DFT results

crystal  symmetry  method  computed band-gap energy [eV]
BaBePH  P3m1  DFT (PBEsol)  1.30